ZnMgSSe [P3m1, No. 156]
functional: LDA
electron effective mass m*: 0.16 m_0

β-cristobalite SiO$_{2}$ [I-42d, No. 122]
functional: LDA
electron effective mass m*: 1.41 m_0
experiment: SiO2 (amorphous): electron mass = 0.5 m_e (film, tunnelling effective mass, thermally grown thin oxide, Fowler-Nordheim tunnelling)

Bi$_{2}$Mg$_{2}$Ca [P-3m1, No. 164]
functional: LDA
electron effective mass m*: 0.28 m_0

AlInN$_{2}$ [R-3m, No. 166]
functional: PBE
electron effective mass m*: 0.24 m_0